r²SCAN predicts that Ba3Sb2O (Pbam, orthorhombic) has a modulus of elasticity in shear of 20 GPa and a modulus of elasticity of 51 GPa.

r2SCAN+rVV10 predicts that Ba12Pt5Ag (C2/m, monoclinic) has a modulus of elasticity in shear of 6 GPa and a modulus of elasticity of 17 GPa.

r2SCAN+rVV10 gives CuIn5Te8 (C2, monoclinic) a modulus of elasticity in shear of 16 GPa and a modulus of elasticity of 42 GPa.

r²SCAN predicts that Pr2Ni3Ge5 (Ibam, orthorhombic) has a modulus of elasticity in shear of 62 GPa and a modulus of elasticity of 157 GPa.

r²SCAN gives Cu3Mg2SbO6 (R-3c, rhombohedral) a modulus of elasticity in shear of 55 GPa and a modulus of elasticity of 144 GPa.

r2SCAN+rVV10 gives YGe3 (Cmcm, orthorhombic) a modulus of elasticity in shear of 60 GPa and a modulus of elasticity of 145 GPa.

r2SCAN+rVV10 predicts that α-As4S4 has a modulus of elasticity in shear of 7 GPa and a modulus of elasticity of 18 GPa.

r2SCAN+rVV10 predicts that TiAsTe (Immm) has a modulus of elasticity in shear of 73 GPa and a modulus of elasticity of 173 GPa.